Crystal  Space group  System  Method  Remark  Result
diamond-cubic Ge  Fd-3m  Al on Ge's site next to interstitial F, in its lowest form at each charge  HSE  it may have changed its form  ε(0/-2) − E_VBM at -2% (001) biaxial strain, lowest-energy orientation 0.453 eV
zinc blende GaP  -  (Si_Ga–V_Ga) defect complex, in its lowest form at each charge  HSE  it may have changed its form; not checked against measurements  ε(-1/-2) − E_VBM at -2% (001) biaxial strain, lowest-energy orientation 0.849 eV
diamond cubic Si  Fd-3m  Pd on Si's site next to interstitial H, in its lowest form at each charge  HSE  it may have changed its form  ε(+1/0) − E_VBM at -2% (001) biaxial strain, lowest-energy orientation 0.354 eV; ε(+1/0) − E_VBM at +2% (001) biaxial strain, lowest-energy orientation 0.218 eV